WAl$_{5}$ [P6$_{3}$22, #182], point defect Na$_\text{W}$, site fraction 1/8 | HSE06 | substitution energy: 3.4 eV
HgZn$_{2}$Se$_{3}$ [P3m1, #156], point defect Fe$_\text{Zn}$ (site 4 of 4), site fraction 1/12 | PBEsol | substitution energy: 1.6 eV
HfNi$_{2}$Si$_{2}$ [I4/mmm, #139], point defect Sb$_\text{Hf}$, site fraction 1/5 | HSE06 | substitution energy: 4.5 eV
TaNbVC$_{2}$ [R3m, #160], point defect B$_\text{C}$ (next to 3 Ta and 3 V), site fraction 1/14 | PBEsol | substitution energy: 0.1 eV
2H β-gallium monoselenide, point defect Li$_\text{Ga}$, site fraction 1/16 | PET-OMat-S+D3(BJ) (machine-learned potential) | substitution energy: 0.8 eV
ordered InP$_{0.75}$Sb$_{0.25}$ [Pmm2, #25], point defect Si$_\text{In}$ (next to 2 P and 2 Sb), site fraction 1/16 | LDA (remark: doubtful: it includes the strain energy of another functional's geometry) | substitution energy: 1.0 eV
PtTe [R-3m], Be substituting for Pt, 1 in 14 | r2SCAN+rVV10 | substitution energy: 1.4 eV
anti-bixbyite trizinc dinitride, point defect Cd$_\text{Zn}$, site fraction 1/24 | HSE06 (remark: doubtful: it includes the strain energy of another functional's geometry) | substitution energy: 1.2 eV
wolframite-type gallium orthotantalate [P2/c, #13], point defect Bi$_\text{Ga}$, site fraction 1/4 | r2SCAN | substitution energy: 3.2 eV
YCd$_{2}$BiO$_{6}$ [R3, #146], point defect W$_\text{Bi}$, site fraction 1/4 | MS1 (remark: doubtful: it includes the strain energy of another functional's geometry) | substitution energy: -4.4 eV
MgZn3Se4 [P-43m], P substituting for Se, 1 in 16 | SevenNet-l3i5 (machine-learned potential) | substitution energy: 1.5 eV
La$_{5}$Pd$_{2}$Al [Fmmm, #69], point defect Pb$_\text{Al}$, site fraction 1/4 | PBEsol | substitution energy: -0.8 eV
ordered Hg$_{0.6}$Zn$_{0.4}$Te [C2, #5], point defect Ag$_\text{Hg}$ (site 2 of 2), site fraction 1/9 | r2SCAN | substitution energy: 0.6 eV
La$_{5}$Ni$_{5}$Cu$_{2}$ [C2/m, #12], point defect Y$_\text{La}$ (11-fold site), site fraction 1/15 | HSE06 | substitution energy: -0.2 eV
SnPt$_{2}$SSe$_{5}$ [P3m1, #156], point defect Te$_\text{S}$, site fraction 1/4 | r2SCAN+D3(BJ) | substitution energy: 0.0 eV
MgLaSn$_{2}$ [I$\bar{4}$2m, #121], point defect Y$_\text{La}$ (12-fold site), site fraction 1/8 | PBEsol | substitution energy: 0.1 eV
Ag4CdGe2S7 [Cc], Br substituting for S (site 6 of 7), 1 in 14 | HSE06 | substitution energy: 0.5 eV
Zr$_{5}$Ir$_{3}$ [P6$_{3}$/mcm, #193], point defect Ti$_\text{Zr}$ (8-fold site), site fraction 1/20 | MS-PBEl (remark: doubtful: it includes the strain energy of another functional's geometry) | substitution energy: -0.2 eV
Ba$_{2}$Nb$_{2}$O$_{7}$ [Cmc2$_{1}$, #36], point defect Sn$_\text{Nb}$ (6-fold site), site fraction 1/8 | r2SCAN | substitution energy: 6.7 eV
delafossite silver indium oxide, point defect Tl$_\text{In}$, site fraction 1/7 | LDA (remark: doubtful: it includes the strain energy of another functional's geometry) | substitution energy: 2.6 eV
In2GaSe2S [P3m1], Br substituting for Se (site 2 of 4), 1 in 16 | SevenNet-0+D3(BJ) (machine-learned potential) | substitution energy: -0.5 eV
ordered Mg$_{0.125}$Cd$_{0.875}$Te [R3m, #160], point defect Se$_\text{Te}$ (site 2 of 8), site fraction 1/24 | SevenNet-0 (machine-learned potential) | substitution energy: -0.2 eV
indium gallium zinc oxide [R3m, #160], point defect Tl$_\text{Zn}$, site fraction 1/4 | HSE06 (remark: doubtful: it includes the strain energy of another functional's geometry) | substitution energy: 3.5 eV
Cd3ZnS4 [P-4m2], In substituting for Cd (site 2 of 2), 1 in 12 | rVV10 (remark: doubtful: it includes the strain energy of another functional's geometry) | substitution energy: 0.7 eV